* Fe2CoRh [F-43m]: PBE average volume per atom 12.6 Å³/atom
* Li2Ho3F11 [P1, triclinic]: HSE06 (remark: 4f levels left out) calculated bandgap energy 9.31 eV
* Cs4Cu3O4 [I-4, tetragonal]: r2SCAN+rVV10 max. atomic moment 0.56 μ_B, volume magnetization μ_0M 0.00 T, E(lowest non-FM order) − E(FM) -23.7 meV per magnetic atom
* Ce3GaAlSi4 [Amm2, orthorhombic]: r2SCAN ρ_calc 5.45 g/cm³, ΔE vs. competing phases 3 meV/atom, atomisation energy per atom 4.82 eV/atom, DOS at E_F 0.47 per eV per atom